Calculated properties

r2SCAN-D4//ωB97X-D3(BJ) predicts that the gas-phase oxidative addition NbHCp2 + SiH2Cl2 → NbH(SiH2Cl)Cp2Cl (remark: the same calculation in ωB97M-V missed its lab check on transition metals' reaction enthalpies; an atom bridges the metal and another atom in the product) has a reaction enthalpy ΔH_r (298 K) of -128.5 kJ/mol.

HISS predicts that Se on C's site in C (space group Fd-3m) (net spin 0 μB at charge +2 and 1 μB at charge +1) (remark: such values missed their lab check) has a vertical emission energy for radiative electron capture at charge state +2 of 2.04 eV, an E_abs for electron photoemission to the conduction band from q = +1 (vertical) of 3.31 eV, a classical (Franck-Condon) emission energy for radiative hole capture at charge +1 of 2.71 eV and a vertical valence-band-to-defect transition energy, initial charge +2 of 3.98 eV.

PBEsol on HSE06 geometries predicts that the Zr_Al–O_N pair in 2H-aluminium nitride (charge -1, spin 1/2, about Cs symmetry, nucleus: Al with 4 N at 1.87 to 1.89 Å, 2.95 Å from the atom with the most spin, mean of 2 alike) (remark: the sign means little, as η is near 1) has a quadrupole coupling constant C_Q(²⁷Al) of 2.43 MHz.

transition-state theory with Eckart tunneling on ωB97M-V//ωB97X-D3(BJ) gives the ligand exchange Rh(acac)(COD) + BCl3 → Rh(COD)Cl + BCl2OC(CH3)(CHC(CH3)(O)) in the gas phase (acac: acetylacetonate, cod: 1,5-cyclooctadiene) (remark: not checked against measurements; overstated, as the saddle lies below the reactants) a common logarithm of the limiting high-pressure reaction probability per collision at 100 °C of -3.9, a common logarithm of the limiting high-pressure reaction probability per collision at 200 °C of -4.3, a common logarithm of the limiting high-pressure reaction probability per collision at 300 °C of -4.6 and a common logarithm of the limiting high-pressure reaction probability per collision at 400 °C of -4.8.

hybrid DFT (HSE06) gives extra O atom at an interstitial site near the amorphous Al2O3/amorphous InGaZn4O7 interface (charge-dependent bonding (+1: 1 Ga + 2 Zn, -2: 3 Ga), 5.7 Å within a-InGaZn4O7 from interface 1) (remark: one site in one model; the glass itself may hold the carrier; includes a wider rearrangement of the stack; the defect moves or rebonds away from this site; not converged with the cell's size; its depth differs with its charge; this method missed its lab check) a 0/-2 trap level above the valence band edge of amorphous InGaZn4O7 of 1.66 eV, a trap depth below the conduction band of amorphous InGaZn4O7, 0/-2 transition of 0.81 eV, a 0/-2 trap level above the valence band edge of amorphous Al2O3 of 1.44 eV and a trap depth below the conduction band of amorphous Al2O3, 0/-2 transition of 4.00 eV.

r2SCAN molecular dynamics predicts that the recoil ejection of H from the surface of (2×1)-reconstructed Si0.5Ge0.5(100) surface with one H bonded to each dimer atom and 1.6 HF per nm² added afterward (outermost H atom with 1 H-Ge bond to the surface, 3.326 eV recoil along the outward surface normal, 1.22 nm² cell, 0 K, single trajectory) has a F_restoring on H at t = 2.26 fs of 2.66 eV/Å, a F_restoring on H at t = 5.24 fs of 2.17 eV/Å, a F_restoring on H at t = 9.7 fs of 0.70 eV/Å and a F_restoring on H at t = 16.01 fs of 0.29 eV/Å.

HSE06-D3(BJ)//r2SCAN+rVV10 with a CCSD(T) cluster correction gives the reaction GeH3SiH3(g) + H* → SiH3* + GeH4(g) (exchange with a surface group; the molecule's Si atom gives one of its own H atoms to the leaving group, and takes the surface's) at a surface Si atom on H-covered Si(111) (1.15 nm² cell) (remark: not checked against measurements) an E(pre-reaction complex) − E(surface) − E(gas-phase reactant) of -0.30 eV, an overall reaction energy ΔE (isolated reactants → isolated products) of -0.26 eV, an energy of reaction with all products still adsorbed, relative to the isolated reactants of -0.48 eV and an energy required to desorb the gaseous product of 0.22 eV.

DFT (r2SCAN) predicts that an AgScP2S6 monolayer with the CuInP2S6 prototype structure (upward-pointing dipole, relaxed from a polar starting structure) (remark: not checked against measurements; it has no polar well) has an a-axis lattice constant of 6.193 angstrom, a thickness d (outermost atomic plane to outermost atomic plane) of 3.33 angstrom and a step in the planar-averaged electrostatic potential, upper vacuum minus lower of 0.000 V.

HISS predicts that the V_O–C_Al pair in corundum (aluminum(III) oxide) (spin state with total moment 1 μB for defect charge +2 and 0 μB for defect charge +1) (remark: one charge is never the lowest (negative U); a lower electronic state was found; such values missed their lab check) has a vertical emission energy for radiative electron capture at charge state +2 of 2.52 eV, an E_abs for electron photoemission to the conduction band from q = +1 (vertical) of 8.76 eV, a classical (Franck-Condon) emission energy for radiative hole capture at charge +1 of 0.69 eV and a vertical valence-band-to-defect transition energy, initial charge +2 of 6.93 eV.

r2SCAN molecular dynamics gives the recoil ejection of H2O from the surface of hydroxylated monoclinic HfO2(-111), with 2.3 terminal OH and 2.3 bridging OH per nm², then modified (added HCl: 0.8 per nm²) (kick along the outward normal to the group H2O as a whole, which has 1 O-Hf bond to the surface and whose O lies 0.59 Å below the highest atom, 1.31 nm² cell at 0 K, one trajectory after a recoil of 1.709 eV) (remark: may be off, as the trajectory didn't conserve energy well) a displacement of the most displaced slab atom as the departing H2O clears the surface of 0.53 angstrom.

hybrid DFT (HSE06) gives an N vacancy with added H near the interface of Si3N4 on the polar faces of GaN (amorphous Si3N4 on GaN(0001) (Ga face), interface no. 1, 1.2 Å from the interface into the Si3N4) (remark: one site in one model; the passivant doesn't stay bonded at the defect; not checked against measurements) a passivation energy ΔE_pass w.r.t. molecular H2 at E_F − E_VBM = E_g/2 in GaN (< 0 if exothermic) of -0.59 eV.

rev-vdW-DF2 gives the band of the rock of NH2 bonded to Si (the 2nd highest in wavenumber of 3 such; one mode per cell) at the reacting site after the step N-HfCl(NH2)2* + NH3 → N-Hf(NH2)3* + HCl (earlier: HfCl4 binds at N-H and loses Cl as HCl, then NH3 replaces the grafted group's Cl with NH2, releasing HCl (twice)) on β-Si3N4(0001) (NH2: 6.0 nm⁻², NH: 6.0 nm⁻²) (A_cell = 1.5 nm²) (remark: such values missed their lab check in r2SCAN+rVV10; the product may have lower forms) a wave number (harmonic) of 923 cm^-1.